Simulation summary

first transition state in the aqueous cleavage of the Si-O bond of SiF3-OSiH3 (a cluster model of SiO2) by water (helped by NH4⁺), 3 further explicit waters, etchant at 1 mol/L, associative path; at this point: Si-O forms | ωB97M-V/SMD//B3LYP-D4 | Si–O(leaving group) Wiberg bond index 0.78 | intrinsic atomic orbital partial charge on the central silicon atom 2.10 e | leaving-oxygen IAO charge -1.02 e | Wiberg bond index (WBI) for the incipient Si–O bond 0.14
clean Cu(111), reaction Ru(EtCp)2 → Ru(EtCp)* + EtCp* (Ru(EtCp)2 = bis(ethylcyclopentadienyl)ruthenium) at a full inhibitor layer of methanesulfonic acid (bound by MeSO3H → CH3SO3* + ½ H2; 5.4 per nm²), less one molecule per cell,, cell footprint 1.48 nm², gas pressure set to 10 Pa | transition-state theory on r2SCAN+rVV10 (remark: not checked against measurements; a surface atom is drawn up, over an unknown barrier; from a constrained structure, not a true saddle; the final products' energy is unknown; the inhibitors move aside, over an unknown barrier; the reference layer relaxed to a lower form; with estimated vibrations) | log10 of the net turnover frequency in s⁻¹ at 150 °C, neglecting competing reactions -27.0 | log10 of the net turnover frequency in s⁻¹ at 250 °C, neglecting competing reactions -22.0 | log10 of the net turnover frequency in s⁻¹ at 350 °C, neglecting competing reactions -18.5
Ru-for-Al substitution at the Σ7 (321)[-111] STGB of CsCl-type RuAl, antisite atoms at a planar density of 1 per 1.00 nm² | PBEsol (remark: not checked against measurements) | ΔW_sep per antisite atom (Rice-Wang, negative for embrittlement), antisite atom in its lowest-energy site on either fracture surface 0.35 eV
gas-phase reaction [La(NMe2)3]2 → 2 La(NMe2)3 | a collision-limit estimate on PBE0-D3(BJ) (remark: not checked against measurements) | upper bound on log10(k∞/s⁻¹) at 200 °C -2.1 | upper bound on log10(k∞/s⁻¹) at 300 °C 1.7 | upper bound on log10(k∞/s⁻¹) at 400 °C 4.3
clean Mo(110), ordered monolayer of the amine C4H11N (R-NH2 → RNH2*, R = butyl), areal density 4.77 nm⁻², 1-molecule supercell | rev-vdW-DF2 (remark: this kind of calculation missed its lab check; such tilts were far too large) | angle between the chain axis and the surface normal 36 deg
InGaZnO4 in a low-density amorphous state at 4.75 g/cm³, O atom (bonded to 2 Ga and 1 Zn at 1.80 to 1.99 Å), defect-free quenched configuration #4 | r2SCAN (remark: such values missed their lab check; a learned potential made the glass) | ¹⁷O quadrupole coupling C_Q (eQV_zz/h) 5.82 MHz | quadrupolar asymmetry parameter ηQ 0.69
hydroxylated m-HfO2(-111) slab with 2.3 singly coordinated and 2.3 bridge-bonded OH groups per nm² of surface, C atom (in C3H9HfO3; bonded to 3 H and O; one of 3 alike) of the adsorbed product of the step O-H* + Hf(OMe)4 → O-Hf(OMe)3* + MeOH, surface coverage 0.76 nm⁻² | r2SCAN ΔSCF on r2SCAN+rVV10 geometries (remark: its lab check passed, but had no case like this; the product may have lower forms) | C 1s BE (vs. E_vac of the adsorbate-free surface, one-point calibration to experiment) 291.98 eV
clean W(110), N atom (in C8H23N4Zr; bonded to 2 C and Zr) of reacted Zr(NMe2)4 (split into C8H23N4Zr (on W) and H (on W)), surface coverage 0.88 nm⁻² | r2SCAN+rVV10 (remark: other products may be lower) | smallest bond length d(N–C) 1.44 Å | distance from N to its farthest bonded C neighbor 1.45 Å | interatomic distance between bonded N and Zr atoms 2.09 Å | z coordinate relative to the highest non-hydrogen atom of the slab without adsorbate 4.7 Å
Si(100)-(2×1) slab, one OH plus one H per dimer, every OH on the same row side, etch step (*Si)2(*SiH)Si(OH) + HBr(g) → (*Si)2(*SiH)SiBr + H2O(g) (HBr replacing OH), periodic surface cell, 1.18 nm² in area | r2SCAN+rVV10 (remark: this method missed its lab check on barriers; a higher saddle may lie on the way; the saddle covers only a later part of the step; the saddle covers only part of the step) | barrier for the reverse step, starting from the adsorbed products 0.64 eV
non-crystalline In–Ga–Zn oxide with [In]:[Ga]:[Zn] = 1:3:2, Ga atom (bonded to 4 O at 1.80 to 1.86 Å) (the higher in coupling of 2 such), defect-free quenched configuration #4 | r2SCAN with semicore states (remark: such values missed their lab check; a learned potential made the glass) | nuclear quadrupole coupling constant C_Q of ⁷¹Ga 21.5 MHz
amorphous Si3N4 with 4.3 NH2 and 4.3 NH per nm², (cyclopentadienyl)tris(dimethylamido)hafnium adsorbed on a full inhibitor layer of butanal (bound by butanal → C4H8O*; 0.9 per nm²), 1.16 nm² cell | r2SCAN+rVV10 (remark: one patch of a glass that a learned potential made; the slab has a lower form) | nearest-neighbour distance from the molecule's Hf to surface H 3.24 Å | z-position of the precursor Hf relative to the top heavy atom of the undisturbed layer -1.4 Å | net molecular charge in the adsorbed state (Bader partitioning) -0.01 e
clean Ru(0001), tricarbonyl(2,3-dimethylbutadiene)ruthenium adsorbed on a full inhibitor layer of ethanol (bound by EtOH → C2H5O* + ½ H2; 5.7 per nm²), 1.57 nm² of surface per supercell | transition-state theory on optB88-vdW//r2SCAN+rVV10 (remark: not checked against measurements; with estimated vibrations) | log10 k_des (k_des in s⁻¹) for desorption of the intact molecule at 150 °C 12.7
a-SiO2 with 4.1 surface OH sites per nm², etch step (*O)SiF3 + HBr(g) → *OH + SiBrF3(g) (HBr breaking the last Si-O back bond; once the site has reacted with 2 HF), at the Si atom initially coordinated to three F at 1.56, 1.57 and 1.57 Å and one O at 1.60 Å, breaking the 1.60 Å bond, 1.45 nm² supercell | rev-vdW-DF2//r2SCAN+rVV10 (remark: not checked against measurements; one patch of a glass that a learned potential made; one site of one small amorphous model; the surface is metastable, as it has a lower form) | adsorption energy ΔE_ads of the unreacted species (more negative = more strongly bound) -0.36 eV | E(separated products) − E(separated reactants) 0.50 eV | ΔE_rxn (separated reactants → separated products, best site found) 0.32 eV | reaction energy before product desorption (relative to isolated reactants) 0.14 eV
wurtzite ZnO (#186), Au(Zn) defect | r2SCAN with HSE06 band edges (remark: this method missed its lab check) | highest thermodynamically stable charge state 1 e | q_min (lowest stable charge state) -1 e
clean TiN(100) surface, reaction RuO4 → RuO3* + O* at a full inhibitor layer of butylamine (bound by BuNH2 → C4H10N* + ½ H2; 5.6 per nm²), 1.78 nm² of surface per supercell | r2SCAN+rVV10 (remark: not checked against measurements; an unconfirmed saddle; other bonds change too; the inhibitors move aside, over an unknown barrier) | TS energy relative to separated reactants -5.75 eV | ΔE‡ shift of the TS level by the inhibitor (inhibited − uninhibited, best site on each) 1.24 eV
gas-phase silylation TS for AlF3 + SiH2Cl2 → Al(SiHCl2)F2 + HF, along the singlet reaction coordinate | ωB97X-D3(BJ) | abs(ν_imag) 263 1/cm | Al–Cl distance for the extra bond between the two reactants 2.51 Å | MBO of the extra Al–Cl bond between the two reactants 0.38 | Hirshfeld partial charge summed over the first reactant's atoms -0.18 e
fragmentation of the adsorbed aluminum amidinate Al(Me-amd)(CH3)2 into adsorbed Al(Me-amd)(CH3) and adsorbed CH3 on CoAl(110) terminated by a plane of aluminum and cobalt atoms, Me-amd: N,N'-dimethylacetamidinate | harmonic transition-state theory on RPBE//rev-vdW-DF2 (remark: a bond is so stretched that an adsorbate may be little more than its pieces) | 200 °C forward rate constant, log10(k/s⁻¹) 11.0 | 300 °C forward rate constant, log10(k/s⁻¹) 11.4 | 400 °C forward rate constant, log10(k/s⁻¹) 11.8
the gas-phase reaction GaF3(NMe3) → GaF3 + NMe3 | CCSD(T)//PBE0-D3(BJ) | bond dissociation enthalpy at 298 K 189.7 kJ/mol
regular Si-O bond near the interface of SiO2 on the polar faces of 4H-SiC, 0.1 Å into the amorphous SiO2 from interface 1, the Si face, (0001), of 4H-SiC against SiO2, total charge 0, reaction: Si-O + H2 → Si-H + H-O | RPBE (remark: one path at one site in one model; not checked against measurements) | energy of the transition state with respect to the neutral site plus free H2 2.77 eV | final-state energy, EFS, with the bare neutral site and H2 in the gas phase as the energy zero 2.02 eV
MgO (Fm-3m), N on O's site, charge +1, spin 1, about D3d symmetry, nucleus: O with 6 Mg at 2.08 to 2.11 Å, 2.98 Å from the atom with the most spin, mean of 6 alike | r2SCAN on HSE06 geometries | CQ(¹⁷O) 0.23 MHz | Voronoi spin population of the atom 0.014 electrons
gas-phase dissociation Rh(Me-amd)(C2H4)2 → Rh(Me-amd)(C2H4) + C2H4, Me-amd: N,N'-dimethylacetamidinato | PBE0-D3(BJ)//ωB97X-D3(BJ) (remark: not checked against measurements) | ΔE_diss(0 K) 1.63 eV
monoclinic HfZrO4 (#7), Ag(Hf) defect, ordered phase of the alloy, minimum-energy defect configuration at each q | r2SCAN (remark: not checked against measurements) | defect relaxation volume in charge state -3 at EF = E_VBM 12.8 Å^3 | relaxation volume at charge -3, Fermi level at the bottom of the conduction band 6.5 Å^3 | biaxial strain coefficient of the formation energy ((001) plane, tensile strain positive) in charge state -3, Fermi energy at the valence-band maximum -178 meV/% | rate of change of formation energy with axial tensile strain, stress applied along [100] only, charge -3, electron chemical potential at the valence band maximum -4 meV/%
gaseous Si(NHEt)(OMe)3 | PBE0-D3(BJ) | central-atom-to-ligand Si-N distance 1.695 Å | central-atom-to-ligand Si-O distance 1.627 Å | q_IAO of the central Si 1.75 e | q(Si) of the central atom from Bader analysis 3.24 e
electron-induced dipolar dissociation of gaseous GeCl2(NH2) into Cl⁻ and GeCl(NH2)⁺ | r2SCAN-D4//ωB97X-D3(BJ) (remark: not checked against measurements) | 0 K thermochemical limit for the reaction 7.96 eV